First-principles data

crystal; space group; functional; free-carrier plasma energy without interband screening [eV]; unscreened plasma energy (minimum over polarisation directions) [eV]; lowest plasmon energy ħω_pl [eV]; −ε′/ε″ (633 nm); solar absorptivity of the opaque material [%]; fraction of daylight transmitted by a 10-nm-thick film [%]
Ga12MgSc3; P4/mmm; r²SCAN; 6.29; 5.90; 14.40; 0.53; 25; 11